Computed values

Task: estimate the r2SCAN ΔSCF result for a Li-for-Zn substitution neighboring a Li-for-Zn substitution in zinc blende ZnSe (F-43m, No. 216) (charge 0, atom: Se with 1 Se at 2.45 Å, 1 Li at 2.52 Å and 2 Zn at 2.52 Å, 2.5 Å from the defect) (remark: such values missed their lab check, which had only other elements).
Answer: initial-state part of the Se 3d shift (relative to the perfect crystal) 0.92 eV